DFT results

Task: estimate the r²SCAN+U result for CoSO4·H2O [C2/c].
Answer: calculated direct band gap 3.69 eV

Task: estimate the r²SCAN result for La2NiO3F2 [Cccm].
Answer: ΔH_f -3.3 eV/atom

Q: What does r²SCAN+rVV10 give for Li2BaGeS4 [I-42m]?
A: The ΔH_f is -1.5 eV/atom.

Task: estimate the HSE06 result for LuZn3GaO6 [R3m].
Answer: magnetization M 0.0 Bohr magnetons per atom